{"compound": "MgLaCo2Sb2", "space_group": "#164", "method": "DFT-HSE06", "remark": "doubtful: it includes the strain energy of another functional's geometry", "energy of formation [eV per atom]": -0.37}
{"compound": "η-AuSn4", "space_group": "#68", "method": "DFT (LDA)", "energy of formation [eV per atom]": -0.13, "experimental value": "AuSn4 (η, PtSn4 type, Aea2): formation enthalpy = -39.5 kJ/mol"}
{"compound": "PbMnWO6", "space_group": "#149", "method": "LAK", "remark": "doubtful: it includes the strain energy of another functional's geometry", "energy of formation [eV per atom]": -2.13}
{"compound": "cubic SrMoO3", "method": "rMS-RPBEl", "energy of formation [eV per atom]": -2.20, "experimental value": "formation enthalpy = -306 kcal/mol (298 K)"}
{"compound": "In4AlPSb4", "space_group": "Imm2", "method": "SCAN+rVV10", "remark": "doubtful: it includes the strain energy of another functional's geometry", "energy of formation [eV per atom]": -0.17}
{"compound": "ordered Cs0.5K2.5As", "space_group": "#156", "method": "SCAN+rVV10", "energy of formation [eV per atom]": -0.42}
{"compound": "C8Br8O2Te2", "space_group": "#2", "method": "DFT-PBEsol", "remark": "doubtful: it includes the strain energy of another functional's geometry", "energy of formation [eV per atom]": 0.14}
{"compound": "Ba3Al2In4", "space_group": "#12", "method": "DFT-HSE06", "energy of formation [eV per atom]": -0.43}
{"compound": "Pt3AgIn2", "space_group": "#123", "method": "DFT-PBEsol", "energy of formation [eV per atom]": -0.28}
{"compound": "Ni8AgAu3", "space_group": "#187", "method": "DFT-r2SCAN", "remark": "doubtful: it includes the strain energy of another functional's geometry", "energy of formation [eV per atom]": 0.28}
{"compound": "PbO", "space_group": "#186", "method": "RPA@r2SCAN", "energy of formation [eV per atom]": -0.99, "experimental value": "PbO (litharge, tetragonal, B10 type, P4/nmm): formation enthalpy = -219.2 kJ/mol (298 K)"}
{"compound": "ordered Hf1.5Ti0.5BiAs", "space_group": "#164", "system": "P-3m1 ordered phase, 50% dissimilar pairs", "method": "vdW-DF3-opt1", "remark": "doubtful: it includes the strain energy of another functional's geometry", "energy of formation [eV per atom]": -0.67}
{"compound": "MoMnNi6", "space_group": "#187", "method": "N12", "remark": "doubtful: it includes the strain energy of another functional's geometry", "energy of formation [eV per atom]": -0.05}
{"compound": "ordered SrTe0.25Se0.75", "space_group": "#139", "method": "DFT (LDA)", "remark": "doubtful: it includes the strain energy of another functional's geometry", "energy of formation [eV per atom]": -2.10}
{"compound": "Na5CoSeO2", "space_group": "#123", "method": "DFT-PBEsol", "energy of formation [eV per atom]": -1.09}
{"compound": "ordered Ga0.5Al0.5Sb", "space_group": "#186", "method": "r2SCAN+D3(BJ)", "energy of formation [eV per atom]": 0.05}
{"compound": "Ta2Au2C", "space_group": "#166", "method": "MS2", "energy of formation [eV per atom]": -0.35}
{"compound": "CdZn2O3", "space_group": "#156", "method": "MACE-MPA-0+D3(BJ) (machine-learned potential)", "energy of formation [eV per atom]": -1.39}
{"compound": "C6H4F4I2N2", "space_group": "#2", "method": "SevenNet-0+D3(BJ) (machine-learned potential)", "energy of formation [eV per atom]": -0.48}
{"compound": "ordered NbW0.5Mo0.5", "space_group": "#225", "method": "RPA@r2SCAN", "remark": "doubtful: it includes the strain energy of another functional's geometry", "energy of formation [eV per atom]": -0.08}
{"compound": "ordered Hf0.75Zr0.25Cu", "space_group": "#123", "method": "MACE-MPA-0 (machine-learned potential)", "energy of formation [eV per atom]": -0.11}
{"compound": "Ti2AuNiCu2In2", "space_group": "P-4m2", "method": "DFT-r2SCAN", "energy of formation [eV per atom]": -0.27}
{"compound": "Pb3Nb2O8", "space_group": "R-3m", "method": "DFT-PBEsol", "energy of formation [eV per atom]": -1.96}
{"compound": "In5Br4I", "space_group": "C2/m", "method": "PET-MAD-S 1.6 (machine-learned potential)", "energy of formation [eV per atom]": -0.77}